CaAl2O4 [P21/m], Ca-on-Al antisite defect, crystallographic site 2e at (0.35, 0.25, 0.87), synthesis conditions most favoring the defect by r2SCAN with HSE06 band edges (remark: further charges may be stable) -> energy of defect formation with the Fermi level at the gap centre 1.19 eV
RbFeTeO6 [P312] by r2SCAN + spin-orbit coupling -> MCA constant 0.013 MJ/m³, E_MCA 0.011 meV per magnetic atom
Sr5P2 [C2/c] by r2SCAN+rVV10 -> formation enthalpy -0.86 eV atom⁻¹
Co3ZnIn2 [P4/mmm] by r2SCAN + spin-orbit coupling -> MCA constant 0.88 MJ/m³, E_MCA 0.16 meV per magnetic atom